Simulation summary

vdW-DF-cx run on monoclinic tetrachlorotitanium (P2/c) finished: E_form = -1.9 eV per atom
PBE run on tetragonal TiHf3C2N2 (P4mm) finished: DOS within ~0.4 eV of E_F = 0.238 states/eV per atom
PBEsol run on Li5GaN2Te (P4/mmm), As substituting for Te, 1 in 4 finished: lattice parameter a = 4.261 Å, lattice parameter c = 7.446 Å, ⟨d_NN⟩ (dopant site, 12-fold coordination) = 2.777 Å, relative change in mean atomic volume = -2.677 %
LDA run on CrB, (001) film, about 7 Å thick, with W for the outermost Cr (remark: doubtful) finished: DOS within ~0.2 eV of E_F = 0.807 states/eV per atom
PBEsol run on orthorhombic lead zirconate titanate 50/50 (Amm2) finished: direction-averaged hole mass m_h (harmonic mean) = 0.546 m_e
r2SCAN run on tetragonal zirconium trialuminide, neutral Zr(Al) (site 2 of 3), 32-site supercell finished: DOS within ~0.4 eV of E_F = 0.289 states/eV per atom
LDA (VWN) run on antifluorite dilithium sulfide finished: computed energy gap = 3.2 eV
GLLB-SC run on Ge3SnSi2N8 (Pm) (remark: doubtful) finished: direction-averaged hole mass m_h (harmonic mean) = 1.896 m_e